{"formula": "Fe11O12", "sg": "P-1", "xc": "HSE06", "calculated bandgap energy [eV]": 1.67}